monoclinic hafnium oxide, S substituting for O adjacent to W substituting for Hf (SO–WHf), charge -1, spin 3/2, on the O site with 3 Hf at a mean 2.08 Å, about C1 symmetry, nucleus: O with 2 Hf at 1.99 to 2.11 Å and 1 W at 2.02 Å, 2.02 Å from the atom with the most spin by r2SCAN on HSE06 geometries => ¹⁷O quadrupole coupling constant -1.35 MHz, Voronoi spin population of the atom 0.119 electrons
rock-salt magnesium oxide, Hf substituting for Mg (HfMg), charge +1, spin 1/2, about D4h symmetry, nucleus: O with 5 Mg at 2.07 to 2.14 Å and 1 Hf at 2.17 Å, 2.17 Å from the atom with the most spin, mean of 4 alike by r2SCAN on HSE06 geometries => ¹⁷O quadrupole coupling constant 0.91 MHz, Voronoi spin population of the atom 0.066 electrons
alpha-Al2O3 [R-3c], C on O's site next to Mg on Al's site, charge -1, spin 1, about C1 symmetry, nucleus: O with 3 Al at 1.81 to 1.99 Å and 1 Mg at 2.08 Å, 2.65 Å from the atom with the most spin by r2SCAN on HSE06 geometries => ¹⁷O quadrupole coupling constant 2.48 MHz, Voronoi spin population of the atom 0.059 electrons
α-quartz silica [P3221, #154], Al substituting for Si adjacent to the Na interstitial (Al_Si–Na_i), charge -1, spin 1/2, about C1 symmetry, nucleus: O with 2 Si at 1.59 to 1.71 Å, 1.71 Å from the atom with the most spin by r2SCAN on HSE06 geometries (remark: this charge is never the stable one) => ¹⁷O quadrupole coupling constant -4.11 MHz, Voronoi spin population of the atom 0.114 electrons
alpha-quartz germanium dioxide [P3121, #152], Al substituting for Ge adjacent to Si substituting for Ge (AlGe–SiGe), charge 0, spin 1/2, about C1 symmetry, nucleus: O with 1 Si at 1.60 Å and 1 Al at 1.70 Å, 2.72 Å from the atom with the most spin by r2SCAN on HSE06 geometries (remark: HSE06, which gave the structure, may spread the hole too far) => ¹⁷O quadrupole coupling constant -3.34 MHz, Voronoi spin population of the atom 0.070 electrons
ZrSiO4 (zirconium silicate) [I41/amd, #141], Y substituting for Zr adjacent to Y substituting for Zr (YZr–YZr), charge -1, spin 1/2, about Cs symmetry, nucleus: O with 1 Si at 1.61 Å, 1 Y at 2.23 Å and 1 Zr at 2.23 Å, 2.97 Å from the atom with the most spin, mean of 2 alike by PBEsol on HSE06 geometries (remark: the sign means little, as η is near 1) => ¹⁷O quadrupole coupling constant -2.20 MHz
HfSiO4 (hafnium silicate) [I41/amd, #141], P substituting for Si adjacent to Ti substituting for Hf (PSi–TiHf), charge -2, spin 1/2, about C1 symmetry, nucleus: O with 1 Si at 1.62 Å, 1 Ti at 2.05 Å and 1 Hf at 2.21 Å, 2.05 Å from the atom with the most spin by r2SCAN on HSE06 geometries (remark: the sign means little, as η is near 1) => ¹⁷O quadrupole coupling constant 2.31 MHz
zincite (zinc oxide), Ag substituting for Zn adjacent to Mg substituting for Zn (AgZn–MgZn), charge +1, spin 1, about C1 symmetry, nucleus: O with 3 Zn at 1.96 to 2.01 Å and 1 Ag at 2.08 Å, 2.08 Å from the atom with the most spin by r2SCAN on HSE06 geometries => ¹⁷O quadrupole coupling constant -1.96 MHz, Voronoi spin population of the atom 0.190 electrons
rutile (titanium dioxide), Ru substituting for Ti (RuTi), charge 0, spin 1, about D2h symmetry, nucleus: O with 3 Ti at 1.95 to 1.98 Å, 4.08 Å from the atom with the most spin, mean of 8 alike by r2SCAN on HSE06 geometries => ¹⁷O quadrupole coupling constant 1.35 MHz, Voronoi spin population of the atom 0.003 electrons
hexagonal lanthanum oxide [P-3m1, #164], Zr substituting for La adjacent to an O vacancy defect (ZrLa–VO), charge -2, spin 3/2, on the O site with 4 La at a mean 2.39 Å, about C3v symmetry, nucleus: O with 5 La at 2.44 to 2.80 Å, 5.24 Å from the atom with the most spin, mean of 3 alike by r2SCAN on HSE06 geometries => ¹⁷O quadrupole coupling constant 0.74 MHz, Voronoi spin population of the atom -0.005 electrons
InGaZnO4 [P2/m], W on In's site next to Zn on Ga's site, Ga and Zn ordered in rows, charge +1, spin 1/2, on the In site with 6 O at a mean 2.19 Å, about C1 symmetry, nucleus: O with 1 W at 2.03 Å, 1 Zn at 2.04 Å and 2 In at 2.21 to 2.24 Å, 2.03 Å from the atom with the most spin by r2SCAN on HSE06 geometries => ¹⁷O quadrupole coupling constant -0.95 MHz, Voronoi spin population of the atom 0.042 electrons
cubic Y2O3 [Ia-3], Ge on Y's site, charge 0, spin 1/2, on the Y site with 6 O at a mean 2.28 Å, about C3 symmetry, nucleus: O with 1 Ge at 1.89 Å and 3 Y at 2.35 to 2.46 Å, 1.89 Å from the atom with the most spin, mean of 3 alike by r2SCAN on HSE06 geometries (remark: this charge is never the stable one) => ¹⁷O quadrupole coupling constant -4.89 MHz, Voronoi spin population of the atom 0.084 electrons
ordered Hf0.5Zr0.5O2 [Pc, #7], Ga substituting for Hf adjacent to Ta substituting for Hf (GaHf–TaHf), polar orthorhombic phase, Hf and Zr in alternate (001) planes, charge +1, spin 1/2, about C1 symmetry, nucleus: O with 2 Hf at 2.03 to 2.23 Å and 1 Zr at 2.15 Å, 2.61 Å from the atom with the most spin by r2SCAN on HSE06 geometries (remark: a lower, rearranged state exists) => ¹⁷O quadrupole coupling constant 1.80 MHz, Voronoi spin population of the atom 0.099 electrons
monoclinic ZrO2 [P21/c], Ge on Zr's site next to Y on Zr's site, charge 0, spin 1/2, about C1 symmetry, nucleus: O with 1 Ge at 1.87 Å, 1 Zr at 2.19 Å and 1 Y at 2.59 Å, 2.2 Å from the atom with the most spin by r2SCAN on HSE06 geometries (remark: a lower, rearranged state exists) => ¹⁷O quadrupole coupling constant 7.65 MHz, Voronoi spin population of the atom 0.427 electrons
antiferrodistortive strontium titanate, Mg substituting for Ti adjacent to an O vacancy defect (MgTi–VO), charge +1, spin 1/2, on the O site with 4 Sr and 2 Ti at a mean 2.49 Å, about C1 symmetry, nucleus: O with 2 Ti at 1.93 to 2.02 Å and 3 Sr at 2.65 to 2.85 Å, 2.85 Å from the atom with the most spin by r2SCAN on HSE06 geometries (remark: this charge is never the stable one; some of the distortion may be the host's own) => ¹⁷O quadrupole coupling constant -1.31 MHz, Voronoi spin population of the atom 0.045 electrons